Formula, Symmetry, Case, experiment, Functional, Result
MnInO3 (indium manganite), P-1, -, -, r²SCAN+U, electron density of states mass 7.3 m_e; effective density of conduction states at 300 K 5e+20 per cm³; distance to the next conduction band of its spin 1.64 eV; hole mass 3.0 m_e; hole density of states mass 3.3 m_e; effective density of valence states at 300 K 1.5e+20 per cm³
W5RuIr4, P4/mmm, -, -, r2SCAN, mean Bader charge (W) 0.84 e; mean Bader charge (Ru) -0.59 e; mean Bader charge (Ir) -0.91 e
Rb2KMg3H9, R-3m, -, -, r2SCAN, mean electron effective mass 0.42 m_e
Mg5Pd2, P6_3/mmc, -, -, r2SCAN, states at the Fermi level 0.38 per eV per atom
C8H11Cl2CuN2, P-1, -, -, r²SCAN+rVV10 shifted to the HSE06 gap, refractive index at 589 nm (at 44° from a) 1.64; refractive index at 589 nm (at 10° from b) 1.91; refractive index at 589 nm (at 49° from c) 1.96
ScNiSn2, Cmcm, -, -, r2SCAN, theoretical band gap with spin-orbit coupling 0.00 eV
NiIr2, Pnma, -, -, r2SCAN, theoretical band gap 0.0 eV
NaVI4, P-1, -, -, r²SCAN+U+rVV10, quadrupole coupling size (V) 8.46 MHz; highest NQR line (V) 1.78 MHz
ferrobustamite (Ca5FeSi6O18), -, -, -, r²SCAN+U, mean Bader basin volume (Ca) 12.0 Å³; mean Bader basin volume (Fe) 10.1 Å³; mean Bader basin volume (Si) 2.8 Å³; mean Bader basin volume (O) 16.6 Å³
TiFePd2, P4/mmm, -, -, r2SCAN, field gradient Vzz (Ti) 0.87 ×10²¹ V/m²; field gradient's asymmetry (Ti) 0.00; quadrupole coupling size (Ti) 5.22 MHz; highest NQR line (Ti) 1.12 MHz; field gradient Vzz (Fe) 3.92 ×10²¹ V/m²; field gradient's asymmetry (Fe) 0.00
Li2Pt3Sb2, R3m, -, -, r2SCAN, unscreened plasma energy of free electrons 4.76 eV; least unscreened plasma energy over polarisations 4.23 eV; lowest plasmon 15.64 eV; plasmonic quality −ε1/ε2 at 633 nm 0.73; sunlight absorbed by an opaque piece 38 %; daylight through a 10 nm film 41 %
Ba5AlRu2O11, Pnma, -, -, r2SCAN, energy above hull 0.0 meV/atom; cohesive energy 5.57 eV/atom; density 6.01 g/cm³
C10H12CuN2O8S2, P2_1/c, -, -, r²SCAN+rVV10, shear modulus 9.1 GPa; Young's modulus 24.2 GPa; Poisson ratio 0.33; density 2.03 g/cm³; hydrostatic bulk modulus 19.8 GPa; universal anisotropy index 3.3
ScHf3Ga12, P4mm, -, -, r2SCAN, colour CIELAB (L*) 83; colour CIELAB (a*) 0.00; colour CIELAB (b*) 0.00; colour CIELAB (C*) 0.00
PbPaBr6, R-3, -, -, r²SCAN+rVV10, distance to the next valence band of its spin 1.93 eV; distance to the valence top of the other spin 1.92 eV
La2Ni3Ga4Al, P-4m2, -, -, r2SCAN, unscreened plasma energy of free electrons 3.93 eV; least unscreened plasma energy over polarisations 2.47 eV; lowest plasmon 13.60 eV; plasmonic quality −ε1/ε2 at 633 nm 0.27; sunlight absorbed by an opaque piece 41 %; daylight through a 10 nm film 32 %
CuNpBr6, C2, -, -, r²SCAN+rVV10, energy above hull 31 meV/atom; cohesive energy 3.37 eV/atom; density 5.08 g/cm³; formation energy with spin-orbit coupling -1.123 eV/atom
SrCmN2, R-3m, -, -, r2SCAN, "sizes of spin moments (with spin-orbit coupling, Cm) 5.92 μB; sizes of spin moments (with spin-orbit coupling, N) 0.33 μB; net spin moment (with spin-orbit coupling) 5.85 μB per formula unit"
Rb2CrCl5·H2O, Pnma, -, -, HSE06, theoretical least direct gap 4.24 eV
Y2O2(SO4) (yttrium oxysulphate), C2/c, -, "Debye temperature = 360 K (powder, calorimetric, common value for Y, La and Eu compounds, +/-50 K, heat-pulse calorimetry)", r2SCAN, bulk over shear modulus 2.51; longitudinal sound speed 6.48 km/s; transverse sound speed 3.31 km/s; mean sound speed 3.71 km/s; Debye temperature 485 K; minimum lattice thermal conductivity 1.4 W/(m K)
Rb3AgI2, I4/mmm, -, -, r²SCAN+rVV10, volume 48 Å³/atom
In2AsP, I-42d, -, -, r²SCAN+rVV10, distance to the next valence band 0.00 eV
Ni12GeB5, Immm, -, -, r2SCAN, mean Bader basin volume (Ni) 9.9 Å³; mean Bader basin volume (Ge) 12.3 Å³; mean Bader basin volume (B) 6.8 Å³
CaCrCoP2, I-4m2, -, -, r2SCAN, field gradient Vzz (Ca) -1.11 ×10²¹ V/m²; field gradient's asymmetry (Ca) 0.00; quadrupole coupling size (Ca) 1.09 MHz; highest NQR line (Ca) 0.234 MHz; field gradient Vzz (Cr) 1.87 ×10²¹ V/m²; field gradient's asymmetry (Cr) 0.00
IrPd7Pt4, P-3m1, -, -, r2SCAN, "sizes of spin moments (with spin-orbit coupling, Ir) 0.04 μB; net spin moment (with spin-orbit coupling) 1.24 μB per formula unit"
Rb4CePa3S12, Im-3m, -, -, r²SCAN+rVV10, mean Bader charge (Rb) 0.85 e; mean Bader charge (Ce) 1.96 e; mean Bader charge (Pa) 2.34 e; mean Bader charge (S) -1.03 e
CaCrP4O12, C2/c, -, -, r²SCAN+U, "electrons per atom (filled shells, Cr 3d) 4.3; band centre from the valence band top (filled shells, Cr 3d) -1.89 eV; electrons per atom (filled shells, P 3p) 0.9; band centre from the valence band top (filled shells, P 3p) -7.96 eV; electrons per atom (filled shells, O 2p) 4.8; band centre from the valence band top (filled shells, O 2p) -5.88 eV"
CsKRhCl6, P312, -, -, r²SCAN+rVV10, electron mass (in the ab plane) 19 m_e
Ba2Pd4AgSb3, P-4m2, -, -, r2SCAN, colour CIELAB (L*) 72; colour CIELAB (a*) 3; colour CIELAB (b*) 11; colour CIELAB (C*) 12
Ba3CaSn2O9, P-3m1, Mössbauer signal from 119Sn nuclei, -, r2SCAN, isomer shift against CaSnO3 or SnO2 (Sn) 0.08 mm/s; quadrupole splitting (Sn) -0.01 mm/s; field gradient Vzz (Sn) 0.061 ×10²¹ V/m²; field gradient's asymmetry (Sn) 0.00
YNi12, I4/mmm, -, -, r2SCAN, "electrons per atom (filled shells, Y 4d) 2.3; band centre from the Fermi level (filled shells, Y 4d) -3.08 eV; electrons per atom (filled shells, Ni 3d) 8.8; band centre from the Fermi level (filled shells, Ni 3d) -2.25 eV"
Ni2CuZn5, I4/mmm, -, -, r2SCAN, resistivity times mean free path along worst axis 8.13 ×10⁻¹⁶ Ω m²